{"formula": "(0001)-oriented wurtzite Al0.67Sc0.33N between shorted (110)-oriented molybdenum electrodes", "case": "8 cation planes thick, ordered alloy with zigzag chains of the rarer cation, bcc Mo strained to fit the film, single domain, with Y in place of all the outermost cations at its top interface, at the top electrode", "xc": "PBEsol on r²SCAN+rVV10 geometries", "remark": "the same calculation in r2SCAN+rVV10 missed its lab check; an interface reacted; carriers spilled into the film in r2SCAN+rVV10, so barriers and fields reflect a pinned band edge, not the interface; includes any change in the interface's bonding", "Φn(P away from electrode) − Φn(P toward electrode) [eV]": -1.85}
{"formula": "short-circuited Ru(0001)/HfO2(111)/Ru(0001) capacitor with a polar Pca2_1 film", "case": "abrupt-interface single-domain slab with 10 cation planes, film lattice imposed in plane on hcp Ru, zero of polarization at cubic fluorite", "xc": "PBEsol on r²SCAN+rVV10 geometries", "remark": "the same calculation in r2SCAN+rVV10 missed its lab check; includes any change in the interface's bonding", "Φn(P away from electrode) − Φn(P toward electrode) [eV]": -0.26}
{"formula": "ferroelectric Pca2_1 Hf0.5Zr0.5O2(001) film sandwiched between Ti-terminated TiN(111) electrodes under short-circuit conditions", "case": "8 cation planes thick, ordered alloy, rock-salt TiN strained to fit the film, abrupt single-domain model, polarization counted from cubic fluorite, with 1/6 O removed for each outermost cation at its top interface, at the top electrode", "xc": "r²SCAN+rVV10", "remark": "this method missed its lab check; a band edge is near the Fermi level in r2SCAN+rVV10, so carriers may spill into the film; electrons in the film probably pin an interface's barrier; includes any change in the interface's bonding", "Φn(P away from electrode) − Φn(P toward electrode) [eV]": 0.59}
{"formula": "a shorted capacitor of polar (Pca21) ZrO2 (001) between Ta(110) electrodes", "case": "8 cation planes thick, bcc Ta strained to fit the film, abrupt single-domain model, polarization counted from cubic fluorite", "xc": "PBEsol on r²SCAN+rVV10 geometries", "remark": "the same calculation in r2SCAN+rVV10 missed its lab check; includes any change in the interface's bonding", "Φn(P away from electrode) − Φn(P toward electrode) [eV]": -0.42}
{"formula": "a shorted capacitor of wurtzite Zn0.67Mg0.33O (0001) between Hf-ended HfN(111) electrodes", "case": "8 cation planes thick, ordered alloy with zigzag chains of the rarer cation, rock-salt HfN strained to fit the film, single domain", "xc": "r²SCAN+rVV10", "remark": "this method missed its lab check; an interface reacted; carriers spilled into the film in r2SCAN+rVV10, so barriers and fields reflect a pinned band edge, not the interface; includes any change in the interface's bonding", "Φn(P away from electrode) − Φn(P toward electrode) [eV]": 0.88, "effective screening length λ [Å]": 0.050}
{"formula": "shorted parallel-plate capacitor made of (0001)-oriented WZ Al0.67Sc0.33N and (111)-oriented, titanium-terminated TiN electrodes", "case": "8 cation planes thick, ordered alloy with zigzag chains of the rarer cation, rock-salt TiN strained to fit the film, abrupt single-domain model, with Mo in place of the metal of the electrode's first plane at its top interface, at the bottom electrode", "xc": "RPBE on r²SCAN+rVV10 geometries", "remark": "the same calculation in r2SCAN+rVV10 missed its lab check; the electrode is strained by up to 5.6%; an electrode reconstructed; includes any change in the interface's bonding", "Φn(P away from electrode) − Φn(P toward electrode) [eV]": -0.95}
{"formula": "short-circuited Mo(110)/ZrO2(001)/Mo(110) capacitor with a polar Pca2_1 film", "case": "8 cation planes thick, bcc Mo strained to fit the film, abrupt single-domain model, polarization counted from cubic fluorite, with 1/2 N added for each outermost cation at its top interface, at the bottom electrode", "xc": "PBEsol on r²SCAN+rVV10 geometries", "remark": "the same calculation in r2SCAN+rVV10 missed its lab check; includes any change in the interface's bonding", "Φn(P away from electrode) − Φn(P toward electrode) [eV]": -0.08}
{"formula": "short-circuited W(110)/Hf0.5Zr0.5O2(001)/W(110) capacitor with a polar Pca2_1 film", "case": "8 cation planes thick, ordered alloy, bcc W strained to fit the film, single domain, polarization counted from cubic fluorite, with Si in place of all the outermost cations at its top interface, at the bottom electrode", "xc": "RPBE on r²SCAN+rVV10 geometries", "remark": "the same calculation in r2SCAN+rVV10 missed its lab check; an interface reacted; includes any change in the interface's bonding", "Φn(P away from electrode) − Φn(P toward electrode) [eV]": -0.53}
{"formula": "Pca2_1 Hf0.5Zr0.5O2(111) ferroelectric capacitor with Ir(111) electrodes under short-circuit boundary conditions", "case": "6 cation planes thick, ordered alloy, fcc Ir strained to fit the film, abrupt single-domain model, polarization counted from cubic fluorite, with 1/2 O removed and 1/2 F added for each outermost cation at its top interface, at the bottom electrode", "xc": "PBEsol with a finer k-mesh on r²SCAN+rVV10 geometries", "remark": "the same calculation in r2SCAN+rVV10 missed its lab check; includes any change in the interface's bonding", "Φn(P away from electrode) − Φn(P toward electrode) [eV]": -0.16}
{"formula": "a shorted capacitor of tetragonal (P4mm) PbZr0.5Ti0.5O3 (001) between TiC(001) electrodes", "case": "17 cation planes thick, ending in PbO, ordered alloy, rock-salt TiC strained to fit the film, abrupt single-domain model", "xc": "TASK on r²SCAN+rVV10 geometries", "remark": "the same calculation in r2SCAN+rVV10 missed its lab check; the electrode is strained by up to 7.7%; a band edge is near the Fermi level in r2SCAN+rVV10, so carriers may spill into the film; includes any change in the interface's bonding", "Φn(P away from electrode) − Φn(P toward electrode) [eV]": 1.72}
{"formula": "short-circuited Mo(110)/HfO2(001)/Mo(110) capacitor with a polar Pca2_1 film", "case": "8 cation planes thick, bcc Mo strained to fit the film, abrupt single-domain model, polarization counted from cubic fluorite, with 1/2 O added for each outermost cation at its top interface, at the bottom electrode", "xc": "r²SCAN+rVV10", "remark": "this method missed its lab check; includes any change in the interface's bonding", "Φn(P away from electrode) − Φn(P toward electrode) [eV]": -0.55, "effective screening length λ [Å]": -0.043}
{"formula": "PbZr0.5Ti0.5O3(001) thin-film capacitor (polar tetragonal P4mm phase) with O-terminated RuO2(101) electrodes at zero bias (short circuit)", "case": "11 cation planes thick, ending in (Zr,Ti)O2, ordered alloy, rutile RuO2 strained to fit the film, abrupt single-domain model", "xc": "LDA on r²SCAN+rVV10 geometries", "remark": "the same calculation in r2SCAN+rVV10 missed its lab check; the electrode is strained by up to 5.5%; an electrode reconstructed; sensitive to spin; includes any change in the interface's bonding", "Φn(P away from electrode) − Φn(P toward electrode) [eV]": 1.05}